Computed values

Within r²SCAN, AgHg2Cu3 [P-3m1] is found to have a density ρ of 12.49 g/cc, an average nearest-neighbor distance of 2.683 Å, a cell length a of 4.450 Å, a unit-cell parameter c of 5.423 Å and an average nearest-neighbor distance at the 14-coordinate Ag site of 2.886 Å.
VWSi2C4 [P3m1] was studied in PBEsol, where its bulk modulus K equals 230 GPa.
PbMgS2 [C2/m] was studied in r2SCAN+rVV10, where its ΔEf equals -1.2 eV per atom.
LaTaAs [P4/nmm] was studied in PBEsol, where its lowest zone-center optical phonon frequency (negative if imaginary) equals 87.83 1/cm.
Within r2SCAN+rVV10, WRh2 [Cmcm] is found to have a ΔEf of -0.3 eV per atom.
Within PBEsol, HfSiO4 [I41/amd] (-2% biaxial strain in the (110) plane) is found to have a theoretical lowest direct bandgap of 5.664 eV.
Within SCAN+rVV10, TiCrN [P4/nmm] is found to have a density of states within about 0.4 eV of the Fermi energy of 0.482 states/eV per atom.
InGaMgO4 [R3m] was studied in DD-RSH-CAM, where its theoretical band-gap energy equals 5.1 eV.
ordered Zr0.75Ti0.25O2 [P-43m] (+1.6% biaxial (001) strain at constant perpendicular cell length) was studied in LDA, where its theoretical lowest direct bandgap equals 3.246 eV.
Within PBEsol, HfSn2SiO8 [Cmm2] is found to have a CBM effective mass of 0.31 m_0.
CdPbSTe [Pmm2] was studied in HSE06 (remark: without LO-TO splitting), where its maximum zone-center phonon frequency (no LO-TO splitting) equals 251 1/cm.
HgPAs [R3m] was studied in PBEsol, where its polycrystalline shear modulus in the Voigt-Reuss-Hill approximation equals 12.51 GPa, its Young's modulus (Voigt–Reuss–Hill average) equals 32.26 GPa, its stiffness matrix element C11 equals 91.87 GPa, its stiffness matrix element C12 equals 22.68 GPa, its stiffness matrix element C13 equals 14.53 GPa and its stiffness matrix element C33 equals 17.40 GPa.
Within HSE06, Nd3SnN [Pm-3m] is found to have a net magnetization of 2.0 μB per atom.
Within PBEsol, Y2CN2O2 [P-3m1] (+4.5% shear strain between [11-20] and [1-100]) is found to have a strain energy of 4.174 meV/atom and a τ of 2.168 GPa.
ordered GaP0.2As0.6Sb0.2 [R3m] (+0.75% uniaxial strain parallel to [11-20]) was studied in r²SCAN, where its lowest zone-center optical phonon frequency (negative if imaginary) equals 41.04 1/cm.
Within r²SCAN, SrCuO2 [P4/mmm] (constrained to the SrAgO2 lattice) is found to have an average nearest-neighbor distance of 2.249 Å and an average nearest-neighbor distance at the 4-coordinate Cu site of 2.101 Å.
ordered CuGaSe1.5S0.5 [C2] (P = 1 GPa) was studied in HSE06, where its cell volume per atom equals 21 Å^3/atom.
Within HSE06, Sr2Y [R-3m] is found to have a density of states within about 0.2 eV of the Fermi energy of 1.733 states/eV per atom and a Fermi velocity averaged over the Fermi surface of 2.085 10⁵ m/s.
ordered MgS0.5Se0.25Te0.25 [Amm2] was studied in SevenNet-0+D3(BJ) (machine-learned potential), where its cell volume per atom equals 25 Å^3/atom.
Within HSE12s+SOC, W2Ag2CuAl3 [P4mm] is found to have a theoretical band-gap energy of 0.0 eV.
CuGaSe2 [P6_3/mmc] was studied in PBEsol, where its ΔEf equals -0.2 eV per atom. In experiments on CuGaSe2 (I-42d), the formation enthalpy is -316.6 kJ/mol.
Within r2SCAN+D3(BJ)-ATM, Sr2CaRuSe6 [I4/m] is found to have a ΔEf of -1.3 eV per atom.
MgZn2O3 [P3m1] (+3% (0001) biaxial strain) was studied in PBEsol, where its cell volume per atom equals 12 Å^3/atom.
TiPtSi [P6_3mc] was studied in LAK, where its ΔEf equals -1.0 eV per atom.
ZrRuSn [P-62m] (on the lattice of ZrRuAl) was studied in HSE12, where its theoretical band-gap energy equals 0.0 eV.
Within r²SCAN, Zr4CuGa [I422] is found to have a ρλ figure of merit for c-axis transport of 21.30 10⁻¹⁶ Ω m².
V2CrS6 [P-31m] was studied in r2SCAN+SOC, where its density of states within about 0.4 eV of the Fermi energy equals 0.487 states/eV per atom, its highest spin moment of any atom equals 2.743 μ_B and its highest atom-resolved orbital moment mL in absolute value equals 0.022 μ_B.
CrAu8 [I4/mmm] was studied in PBEsol, where its bulk modulus K equals 168 GPa.
Within PBEsol, CsLiGeF6 [P312] (+3% biaxial strain in the (0001) plane) is found to have a strain energy of 4.354 meV/atom and an average in-plane normal stress (+ tensile, − compressive) of 1.315 GPa.
Within HSE06, ordered Cs0.5K0.5CdAs0.25P0.75 [Cm] (P = 0.5 GPa) is found to have a theoretical lowest direct bandgap of 0.862 eV.
Within WC, YAgSn [P-6m2] is found to have a density of states within about 0.4 eV of the Fermi energy of 0.356 states/eV per atom.
Within HSE06, Hf5Cd [P4/mmm] (-1% uniaxial strain along [100]) is found to have a cell volume per atom of 22 Å^3/atom.